DFT results

Within r2SCAN, Pt at the Σ5 (210)[001] symmetric tilt grain boundary in bcc Mo (one solute atom per 0.89 nm²) (remark: not checked against measurements; the fracture surfaces are metastable) is found to have an E_seg^FS (substitutional site in bulk Mo → most stable site on either fracture surface, negative = bound) of -1.89 eV.